We ran PBEsol on the band of the bend of OH bonded to Si (the lower in wavenumber of 2 such; 2 modes per cell) at the reacting site after the step O-HfCl3* + N2H4 → O-HfCl2(NHNH2)* + HCl (earlier: HfCl4 binds at O-H and loses Cl as HCl) on SiO2(101) (α-cristobalite, 4.9 single silanols/nm²) (A_cell = 1.6 nm²) (remark: such values missed their lab check in r2SCAN+rVV10; the product may have lower forms; less sure, as it couples to atoms that were held) and found that its intensity-weighted ⟨ν̃_harm⟩ is 809 cm⁻¹.

We ran rev-vdW-DF2 on the band of the symmetric Hf-Cl stretch of Cl bonded to Hf (one mode per cell) at the reacting site after the step Si-H* + HfCl4 → Si-HfCl3* + HCl on H-terminated Si(110) (one H per surface Si atom) (A_cell = 1.3 nm²) (remark: the product may have lower forms) and found that its wave number (harmonic) is 373 cm⁻¹.

We ran HSE06 at r2SCAN's lattice on Si on Hf's site next to interstitial N in monoclinic HfO2 (P21/c) (charge +2, C1 symmetry, local vibrational mode: the 2nd highest of 4, an asymmetric O-N-O stretch) (remark: its lab check passed, but had no case like this) and found that its wave number within the harmonic approximation is 1242 cm⁻¹.

When a complex of a C substitutional on Si and a Mg substitutional on Si (C_{Si}–Mg_{Si}) in beta-N4Si3 (P6_3/m) (charge -1, C1 symmetry, local vibrational mode: the 3rd highest of 3 found about its light atoms, mostly of atoms other than the defect's C, in a phonon gap) is calculated with RPBE at r2SCAN's lattice (remark: its lab check passed, but had no case like this; further local modes may be missing; may lie within the host's longitudinal optical band), the wave number within the harmonic approximation is 779 cm⁻¹.